DFT results

With LAK on r²SCAN geometries, we obtain for an O atom (bonded to 2 In and 1 Ga; 3.02 Å from the defect) at interstitial H (charge +1; as a hydroxyl; nearest metals Ga at 2.5 Å, In at 2.7 Å, Ga at 2.8 Å, In at 3.1 Å and Ga at 3.2 Å) in amorphous oxide with a metal composition of In:Ga:Zn = 1:4:1 (remark: such values missed their lab check; a learned potential made the glass) a ¹⁷O QCC (C_Q) of 4.13 MHz. Calculations on the gas-phase reaction CH3F → CHF + H2 with PBE0-D3(BJ) (remark: not checked against measurements) yield a molar enthalpy of reaction at 298 K of 402.1 kJ mol⁻¹ and a ΔrS(298 K, 1 bar) of 131 J/(mol K). Calculations on C (Fd-3m) (under a constant hydrostatic pressure of 8 GPa, in shear on (111) along [11-2], other stresses relaxed, stress and strain counted from the hydrostatic state) with r²SCAN yield a strain along the plane normal under 34.1% shear of 3.0 %. Calculations on one Cu atom on free-standing monolayer 1H-WS2 with two neighbouring empty S columns with RPBE on r²SCAN+rVV10 geometries (remark: the same calculation in r2SCAN+rVV10 missed its lab check; a lower state that displaces an atom of the sheet isn't counted) yield a binding energy at the global-minimum site with respect to the free atom, positive if bound of 2.34 eV and a ΔE_min (ref. adatom on pristine sheet) of -1.80 eV. Calculations on an In atom (bonded to 6 O; 3.98 Å from the defect) at interstitial H (charge -1; as a hydroxyl; nearest metals Zn at 2.5 Å, In at 2.6 Å, In at 2.7 Å, In at 3.4 Å and In at 3.6 Å) in amorphous oxide with a metal composition of In:Ga:Zn = 10:1:1 with HSE06 on r²SCAN geometries (remark: such values missed their lab check, which had only other elements; a learned potential made the glass; it may ionize in a larger cell; metals trap two of the electrons, and in HSE06 such forms are almost never as stable as charge +1; includes a lasting rearrangement of the glass) yield a ¹¹⁵In quadrupolar coupling constant C_Q of -268 MHz. With one-shot HSE06 on r²SCAN+rVV10 orbitals and geometries, we obtain for an unsupported 6-cation-layer (010) slab cleaved from ferroelectric o-HfO2 (Pca21) (polar c axis, coverage of 4 H2O per 26 Å² on each face) (remark: not checked against measurements) a total energy referenced to the bulk monoclinic (P21/c) crystal and isolated H2O molecules at T = 0 K of -109.7 meV per cation and an energy of the parent bulk crystal relative to the bulk monoclinic (P21/c) phase of 71.9 meV per cation. Calculations on SiHCl3 adsorbed on Ir(111), with a quarter layer of O in fcc hollows (2×2) (coverage 0.98 per nm², intact) with r²SCAN+rVV10 (remark: partly dissociated, with a bond stretched by over 18%; at best metastable, as a reacted form is lower in r2SCAN+rVV10) yield a total Bader charge summed over the adsorbate atoms, net of nuclear charge of 0.30 e and a work function change upon adsorption of 0.12 eV. With r²SCAN+rVV10, we obtain for the reaction PH3(g) + H* → PH2* + H2(g) (exchange with a surface group; the two bonds swap partners) at a surface Si atom on hydrogen-terminated Si(001)-2×1 surface with one carbon atom just beneath the reaction site (2.36 nm² supercell) a d(P–Si) at the TS (bond formed) of 2.31 Å, a transition-state interatomic distance of the H–H bond made in the reaction of 1.25 Å, a TS bond length of the P–H bond that is cleaved of 1.53 Å, a TS bond length of the Si–H bond that is cleaved of 1.85 Å and a lower bound on the imaginary frequency of the transition state of 1349 cm^-1.